Simulation summary

* In-Ga-Zn oxide (amorphous, 2:1:1 metal atomic ratio), Zn atom (neighbours O at 1.87, 1.93, 2.07 and 2.10 Å; nearest metal In at 3.02 Å), quenched sample no. 5, free of defects: HSE06 ΔSCF on r2SCAN geometries (remark: not checked against measurements; a learned potential made the glass) Zn 2p core-level binding energy shift relative to the Zn average in the defect-free film 0.05 eV
* In-Ga-Zn oxide (amorphous, 1:1:2 metal atomic ratio), Zn atom (neighbours O at 1.91, 1.94 and 2.04 Å; H at 1.68 Å; nearest metal Zn at 2.72 Å; 1.68 Å from the defect) at an O vacancy holding one H (charge +1; as H on metal; the missing O was bonded to 1 In, 1 Ga and 2 Zn; nearest metals Zn at 2.0 Å, Zn at 2.0 Å, In at 2.2 Å, Ga at 2.5 Å and Zn at 3.4 Å): r2SCAN ΔSCF (remark: not checked against measurements; a learned potential made the glass; without the cell's charged background, about 0.2 eV higher per unit of positive charge) Zn 2p core-level binding energy shift relative to the Zn average in the defect-free film 0.47 eV
* In-Ga-Zn oxide (amorphous, 2:2:1 metal atomic ratio), Zn atom (neighbours O at 1.93, 1.96, 1.99 and 2.08 Å; nearest metal Ga at 2.87 Å; 2.43 Å from the defect) at interstitial H (charge +1; as a hydroxyl; nearest metals Zn at 2.4 Å, In at 2.6 Å, In at 2.7 Å, Zn at 2.8 Å and Ga at 2.9 Å): HSE06 ΔSCF on r2SCAN geometries (remark: not checked against measurements; a learned potential made the glass; without the cell's charged background, about 0.2 eV higher per unit of positive charge) Zn 2p core-level binding energy shift relative to the Zn average in the defect-free film 0.22 eV
* amorphous Ga-Zn oxide (Ga:Zn = 1:2), Zn atom (neighbours O at 2.00, 2.03 and 2.03 Å; H at 1.60 Å; nearest metal Zn at 2.79 Å; 1.6 Å from the defect) at interstitial H (charge -1; as H on metal; nearest metals Zn at 1.6 Å, Zn at 1.8 Å, Zn at 2.8 Å, Zn at 3.2 Å and Ga at 3.3 Å): r2SCAN ΔSCF (remark: not checked against measurements; a learned potential made the glass; usually not the lowest form at this charge; includes a lasting rearrangement of the glass; without the cell's charged background, about 0.2 eV higher per unit of positive charge) Zn 2p core-level binding energy shift relative to the Zn average in the defect-free film 0.50 eV